crystal & theory & shortest distance from Y to its first shell of neighbours [Å] & longest distance from Y to its first shell of neighbours [Å] \\
\hline
thortveitite-type YDS & r²SCAN & 2.247 & 2.316 \\